DFT results

amorphous H30Si30N21C19 at 1.930 g/cm³ | r2SCAN+rVV10 (remark: a learned potential made the glass) | tensile modulus 97.2 GPa | mean nearest-neighbour bond distance 1.818 Å | formation energy -0.361 eV atom⁻¹ | pressure (p) -2.9 GPa